Simulation summary

Crystal	Symmetry	System	Method	Remark	Result
Al(C2H5)3Cl* + NiCl* -> Al(C2H5)2Cl* + Ni(C2H5)Cl* on Al/Ni-terminated NiAl (110)	-	-	optB88-vdW//rev-vdW-DF2	this method puts whole depositions too far uphill	reaction energy with each species adsorbed separately -0.81 eV
dissociative electron ionisation of an isolated YHCl2 molecule into YHCl⁺, atomic chlorine and 2 outgoing electrons	-	-	B2GP-PLYP-D3(BJ)//ωB97X-D3(BJ)	not checked against measurements	Eth (thermochemical, 0 K) 11.74 eV
SiO2(0001) (α-quartz, 9.7 geminal SiOH/nm²)	-	etch step (*O)2SiF2 + H2(g) → (*O)SiHF2 + *OH (H2 breaking the Si-O back bond), lateral cell size: 1.44 nm²	r2SCAN+rVV10	not checked against measurements	E_ads of the reactant (negative if bound) -0.09 eV; E(product) − E(separated reactants) 1.01 eV; relative energy of the product at the best site found (separated reactants as zero) 0.90 eV
Mo(110)-(2×1) with 0.5 ML of O in threefold hollow sites	-	surface O atom (bonded to 3 Mo, and to Hf of the adsorbate; 0.1 Å above the adsorbate-free surface's top heavy atom; one of 2 alike) beside reacted Hf(NMe2)4 (split into C6H18HfN3 (on Mo and O) and C2H6N (on Mo)), adsorbed at an areal density of 0.89/nm²	r2SCAN ΔSCF on r2SCAN+rVV10 geometries	its lab check passed, but had no case like this; other products may be lower	EB(O 1s) (EF = 0, calibrated to one experimental line) 530.73 eV
the intermediate in the aqueous cleavage of the Si-O bond of Si(OH)2F-OSiH3 (a cluster model of SiO2) by F⁻	-	3 further explicit waters, etchant at 1 mol/L, associative path; at this point: adduct	B3LYP-D4/C-PCM	-	Si–O(leaving group) distance 1.666 Å
CuAl2	I4/mcm	migration of a lattice Al atom into a neighboring V_Al site, jump distance 3.19 Å, fractional displacement (0.18, -0.5, 0)	LAK + a wind-force scattering model	the same calculation in r2SCAN missed its lab check	electron-wind coefficient K = Z*_wind ρ for current along the jump (negative for a push along the electron flow) -142 μΩ cm
rutile TiO2 with 1 Ti replaced by Bi and 1 O by F in a supercell of 8 formula units	-	lowest-energy arrangement identified, zero stress, space group Cm (No. 8), axes of the ideal rutile cell with a ≤ b	r2SCAN+rVV10	not checked against measurements; undoped rutile TiO2 comes out much too soft; includes local shifts around the defects	average polar displacement of Ti along a 0.020 Å; average polar displacement of Ti along b 0.020 Å; avg. Ti polar shift ∥ c 0.004 Å; ionic polarization calculated from formal charges 2.8 μC/cm²
reduced-density amorphous InGaZnO4 (ρ = 4.75 g cm⁻³)	-	In atom (bonded to 5 O; to 6 O without the defect; 2.43 Å from the defect) at an O vacancy (charge +2; the missing O was bonded to 3 In and 1 Ga; nearest metals In at 2.0 Å, Ga at 2.2 Å, In at 2.4 Å, In at 2.8 Å and Zn at 3.5 Å)	HSE06 on r2SCAN geometries	such values missed their lab check, which had only other elements; a learned potential made the glass; the sign means little, as η is near 1	¹¹⁵In nuclear quadrupole coupling constant (C_Q) 112 MHz
TiN(111) with a mixed O/OH termination (O:OH = 2:1) filling all sites of the next N layer	-	surface Ti atom (bonded to 3 O, and to 2 O of the adsorbate; 0.9 Å above the adsorbate-free surface's top heavy atom) beside reacted H2O2 (split into 2 × OH (on Ti)), adsorbed at an areal density of 1.08/nm²	PBEsol ΔSCF on r2SCAN+rVV10 geometries	its lab check passed, but had no case like this; an idealized termination; its calibration, in a metal, may not carry over; other products may be lower	EB(Ti 2p3/2) (EF = 0, calibrated to one experimental line) 456.06 eV
a-In–Ga–Zn–O with cation ratio In:Ga:Zn = 5:1:6	-	O atom (bonded to 1 In and 3 Zn; 3.36 Å from the defect) at an O vacancy (charge 0; the missing O was bonded to 2 In, 1 Ga and 1 Zn; nearest metals Ga at 1.6 Å, In at 1.8 Å, Zn at 2.3 Å, In at 2.7 Å and In at 3.5 Å)	HSE06 on r2SCAN geometries	such values missed their lab check; a learned potential made the glass	¹⁷O NMR quadrupolar coupling parameter C_Q 3.83 MHz
Ta substituting for one Ir atom in the first layer of the Ir(111) surface	-	-	BEEF-vdW on rescaled rev-vdW-DF2 geometries	the same calculation in rev-vdW-DF2 missed its lab check on pure metals	E_f(Ta_Ir) with respect to solid Ta and Ir -1.85 eV; segregation energy ΔE_seg referenced to a like site 4.4 Å beneath the surface (negative values favour this site) 0.37 eV
wurtzite ZnO	P63mc	interstitial N, charge 0, Cs symmetry, local vibrational mode: the 2nd highest of 3, an asymmetric Zn-N-Zn stretch	PBEsol at r2SCAN's lattice	its lab check passed, but had no case like this	harmonic vibrational frequency 679 cm-1
Ga2O3 with an amorphous structure	-	Ga atom (bonded to 4 O; 3.82 Å from the defect) at interstitial H (charge -1; as a hydroxyl; nearest metals Ga at 2.5 Å, Ga at 2.5 Å, Ga at 2.8 Å, Ga at 3.0 Å and Ga at 3.0 Å)	DFT-r2SCAN	not checked against measurements; a learned potential made the glass; metals trap two of the electrons, and in HSE06 such forms are almost never as stable as charge +1; includes a lasting rearrangement of the glass; without the cell's charged background, about 0.2 eV higher per unit of positive charge; with the core hole its sign may differ	initial-state Ga 1s binding energy relative to the average for gallium in the defect-free film 0.10 eV; ΔEB(Ga 1s, initial state) with respect to the same site in the defect-free cell 0.28 eV
unpassivated silicon (100) in the p(2×2) tilted-dimer structure	-	As atom (bonded to 3 H, and to Si of the surface) of intact adsorbed AsH3, adsorbed at an areal density of 0.85/nm²	r2SCAN ΔSCF on r2SCAN+rVV10 geometries	its lab check passed, but had no case like this; its calibration, in a metal, may not carry over; at best metastable, as a reacted form is lower	As 3d5/2 core ionization energy (relative to the vacuum level of the surface with no adsorbate, calibrated using one experimental peak) 48.67 eV
aqueous cleavage of the Si-O bond of SiH2(SiH3)-OH (a cluster model of silicon) by HF with H3O⁺	-	3 additional explicit water molecules, 1 M preassociated etchant, direct pathway without an adduct, not the lowest pathway found	ωB97M-V/C-PCM//B3LYP-D4	this method missed its lab check	Gibbs energy of activation at 25 °C taken as the largest increase from the reactants or any preceding minimum 53.0 kJ/mol
AlN	-	Al-site Na (Na_Al), q = -2, n_def = 1 × 10²⁰ cm⁻³, no scattering by free carriers	PBEsol (partly with r2SCAN force constants) + T-matrix and Boltzmann transport	the same calculation in r2SCAN missed its lab check on dopants that give free carriers	average phonon-defect scattering rate at 2 THz due to the mass difference only 0.0029 ns⁻¹; average phonon-defect scattering rate at 3 THz due to the mass difference only 0.015 ns⁻¹; average phonon-defect scattering rate at 4 THz due to the mass difference only 0.050 ns⁻¹; average phonon-defect scattering rate at 6 THz due to the mass difference only 0.35 ns⁻¹; average phonon-defect scattering rate at 8 THz due to the mass difference only 2.0 ns⁻¹; average phonon-defect scattering rate at 12 THz due to the mass difference only 4.0 ns⁻¹
gaseous Ta(NH2NH)I4	-	-	ωB97X-D3(BJ)	-	net dipole moment 5.57 D
gas-phase DEA channel Hf(OH)4 + e⁻ → Hf(OH)3⁻ + OH	-	-	B2GP-PLYP-D3(BJ)//ωB97X-D3(BJ)	not checked against measurements	Eth (thermochemical, 0 K) 5.20 eV
a free-standing (101) film of 8 cation layers cut from tetragonal (P42/nmc) HfO2	-	indexed on a 3.6 × 3.6 × 5.2 Å cell, in-plane lattice relaxed, with areas as cut, bare	r2SCAN+rVV10	this method missed its lab check; the film left that phase as it relaxed, and what it became depends on the search	Δd_1,2/d_bulk (cation layers counted from the surface, average of both surfaces) 18.3 %; Δd_2,3/d_bulk (cation layers counted from the surface, average of both surfaces) 18.9 %; Δd_3,4/d_bulk (cation layers counted from the surface, average of both surfaces) 19.2 %; Δd_4,5/d_bulk (cation layers counted from the surface, average of both surfaces) 19.3 %
carbon-depositing step CHCHC* → C2H2* + C* on the (111) face of platinum	-	-	optB88-vdW//rev-vdW-DF2	not checked against measurements	reaction energy with each species adsorbed separately -0.08 eV
3C-SiC	-	vacant C site (Va_C), most stable geometry for each charge state	DD-r2SCAN	not checked against measurements	lowest principal value of the force dipole tensor at defect charge q = 0 (positive when it dilates the crystal) -10.6 eV; intermediate eigenvalue of the elastic dipole tensor in charge state 0 (positive for lattice expansion) -10.6 eV; P1 in the 0 charge state (elastic dipole principal values ordered P1 ≥ P2 ≥ P3, positive for dilatation of the crystal) 12.7 eV
m-ZrO2	-	O-site C paired with a vacant O site (C_O–Va_O), charge -1, spin 1/2, on the O site with 4 Zr at a mean 2.21 Å and the O site with 3 Zr at a mean 2.09 Å, about C1 symmetry, nucleus: O with 3 Zr at 2.05 to 2.16 Å, 3.6 Å from the atom with the most spin	r2SCAN on HSE06 geometries	-	e²qQ/h for ¹⁷O 0.83 MHz; spin density integrated over the atom's Voronoi cell 0.035 electrons
GaN	-	Ga-site Na (Na_Ga), charge 0, spin 1, about Cs symmetry, nucleus: N with 3 Ga at 1.94 to 1.96 Å and 1 Na at 2.25 Å, with the most spin, mean of 2 alike	r2SCAN on HSE06 geometries	-	e²Qq/h (¹⁴N) 3.15 MHz; spin density integrated over the atom's Voronoi cell 0.682 electrons
single Mo atom adsorbed at the B step edge (triangular microfacet) of Au(111)	-	-	r2SCAN+rVV10	this method missed its lab check on metal adatoms; probably depends on the cell's size; one such structure, met by chance	E_ads (free-atom reference) after it has entered or rearranged the surface -3.783 eV
inward transport of oxygen atoms at the (110)-oriented copper surface	-	from the most stable adsorbed state of O to its most stable absorbed state at depth ≤ 2.15 Å, at 1.8 atoms/nm²	RPBE on rescaled rev-vdW-DF2 geometries	-	ZPE-uncorrected overall barrier 1.92 eV
coincidence interface of B20 CoSi(001) with O-terminated α-quartz SiO2(0001)	-	lattices matched 8:7 by surface cells, in-plane rotation 0°, SiO2 lattice strained to fit by 2.9% and 1.8%	RPBE	not checked against measurements; an idealized interface; a lower structure may exist; the partner has distorted; the bare oxygen-rich face may have a lower form; the interface was relaxed in a higher electronic state; its electronic or magnetic state is unsure	work of separation on the CoSi side of the interface, with the CoSi interfacial layer left behind 2.97 J/m^2
vapor-phase oxidative addition (OA) step PtCl2(CO) + CH4 → PtH(CH3)Cl2(CO)	-	-	transition-state theory with Eckart tunneling on PW6B95-D3(BJ)//ωB97X-D3(BJ)	the same calculation in ωB97M-V missed its lab check on rates; may be far slower at low pressure	log10 of the high-pressure-limit rate constant (cm³ molecule⁻¹ s⁻¹) at 100 °C -21.2; log10 of the high-pressure-limit rate constant (cm³ molecule⁻¹ s⁻¹) at 200 °C -19.4; log10 of the high-pressure-limit rate constant (cm³ molecule⁻¹ s⁻¹) at 300 °C -18.1; log10 of the high-pressure-limit rate constant (cm³ molecule⁻¹ s⁻¹) at 400 °C -17.2
CH3C(C)CH* on Rh(111)	-	-	optB88-vdW//rev-vdW-DF2	the same calculation in rev-vdW-DF2 missed its lab check	formation energy (reference species: CH4(g), H2(g)) 3.54 eV
Se-site B in free-standing 2H-WSe2 single layer	-	-	dielectric-dependent range-separated hybrid r2SCAN	such values missed their lab check	(0/+1) defect level above the top of the valence band 0.18 eV; (0/+1) defect level below the bottom of the conduction band 2.40 eV; defect level ε(+1/0) with respect to the vacuum level -5.59 eV; (-1/0) defect level above the top of the valence band 1.03 eV; (-1/0) defect level below the bottom of the conduction band 1.55 eV; defect level ε(0/-1) with respect to the vacuum level -4.74 eV
one-third dissociated H2S monolayer on zinc-blende ZnS(110) (one molecule per surface Zn, fragments SH and H)	-	band of the scissor of SH2 bonded to Zn (4 modes per cell), slab model with a cell area of 1.2 nm²	rev-vdW-DF2	-	ω_harm (intensity-weighted mean) 1129 cm-1
one Ni atom on free-standing monolayer 1H-MoS2 with two S vacancies, one in each face and as close as they can be, at 4% biaxial tension	-	-	r2SCAN+rVV10	not checked against measurements; assumes that the spin changes freely; leaving the opening costs more	energy barrier for passing through the monolayer from the landing site 0.35 eV
MoBr* → Mo* + Br* on Si-terminated Mo5Si3(110)	-	-	rev-vdW-DF2	this method missed its lab check; the barrier may be too low, as DFT didn't follow the whole path	forward activation barrier from the adsorbed reactant 1.34 eV